PdGeTe (P2_13)
functional: r2SCAN+rVV10
modulus of rigidity (G): 44 GPa
Young's modulus: 116 GPa